{"formula": "ruthenium monosilicide", "sg": "Pm-3m, cubic", "case": "vacancy-assisted Nb migration, replacing silicon, with a silicon-site vacancy as its partner", "xc": "r2SCAN", "Bader charge of Nb (in the lowest state) [e]": 1.43, "magnetic moment of Nb (in the lowest state) [μB]": 0, "relaxation volume (in the lowest state) [Å³]": 1.2, "shortest Nb-Ru distance (in the lowest state) [Å]": 2.54, "shortest Nb-Si distance (in the lowest state) [Å]": 2.91}
{"formula": "titanium mononitride", "sg": "Fm-3m, cubic", "case": "(100) cleavage with Nb replacing Ti atoms at the fracture plane, areal density of Nb 2.79 per nm² (1 every 4 planar primitive cells), neutral cell, future cleavage plane between layers 2.12 Å apart with Ti and N outermost on each face, Nb sheet in the bulk before fracture", "xc": "r2SCAN", "Bader charge of Nb [e]": 1.84, "shortest Nb-N distance [Å]": 2.167, "expansion normal to the sheet [Å]": 0.07}
{"formula": "NiAl", "sg": "Pm-3m", "case": "Nb migration by the vacancy mechanism, on Ni's site, paired with a vacancy of Ni", "xc": "r2SCAN", "Bader charge of Nb (in the lowest state) [e]": -1.04, "magnetic moment of Nb (in the lowest state) [μB]": 0.77, "relaxation volume (in the lowest state) [Å³]": 9.2, "shortest Nb-Al distance (in the lowest state) [Å]": 2.60, "shortest Nb-Ni distance (in the lowest state) [Å]": 2.86}
{"formula": "one Nb atom on free-standing monolayer 1H-MoSe2 with one Se vacancy in the upper face", "case": "where it lands from above", "xc": "r2SCAN+rVV10", "Bader charge of Nb [e]": 0.85, "Hirshfeld moment of Nb [μB]": 0.87, "net spin moment [μB]": 1, "shortest Nb-Mo distance [Å]": 2.60, "shortest Nb-Se distance [Å]": 2.91}
{"formula": "nickel monosilicide", "sg": "Pnma, orthorhombic", "case": "Nb-on-Ni substitution", "xc": "r2SCAN", "Bader charge of Nb [e]": 0.86, "magnetic moment of Nb [μB]": 0, "relaxation volume [Å³]": 11.6, "shortest Nb-Si distance [Å]": 2.42, "shortest Nb-Ni distance [Å]": 2.66}
{"formula": "TiC", "sg": "Fm-3m", "case": "added Nb atom, having taken the site of one Ti, which it pushed off", "xc": "r2SCAN", "Bader charge of Nb [e]": 1.96, "magnetic moment of Nb [μB]": 0, "relaxation volume [Å³]": 25.2, "shortest Nb-C distance [Å]": 2.15}
{"formula": "rhodium silicide", "sg": "Pnma, orthorhombic", "case": "one extra Nb atom, occupying a Rh site after displacing its Rh atom", "xc": "r2SCAN", "Bader charge of Nb [e]": 1.22, "magnetic moment of Nb [μB]": 0, "relaxation volume [Å³]": 26.3, "shortest Nb-Rh distance [Å]": 2.45, "shortest Nb-Si distance [Å]": 2.53}
{"formula": "intermetallic ScAl", "sg": "Pm-3m, cubic", "case": "vacancy-assisted Nb migration, replacing aluminum, with an aluminum-site vacancy as its partner", "xc": "r2SCAN", "Bader charge of Nb (in the lowest state) [e]": -0.98, "magnetic moment of Nb (in the lowest state) [μB]": 0, "relaxation volume (in the lowest state) [Å³]": 3.3, "shortest Nb-Sc distance (in the lowest state) [Å]": 2.92, "shortest Nb-Al distance (in the lowest state) [Å]": 3.24}